DFT results

trigonal TiNbCAs(112̄0) [P3̄m1, No. 164], 6.5 Å thick film by r2SCAN meta-GGA → surface energy 2.29 J/m²